At the r2SCAN level, TiSi3C4 (P3m1) shows a heat of formation of -0.28 eV atom⁻¹.